First-principles data

Crystal	Space group	Case	Functional	Remark	ΔE_sub [eV]
Ca2AgGa6Sn	C222	Ba substituting for Ca, 1 in 6	PET-OMat-S (machine-learned potential)	-	-0.26
C54 TiSi2	-	Gd-for-Ti substitution, 1 of 12 replaced	HSE	doubtful: it includes the strain energy of another functional's geometry	2.85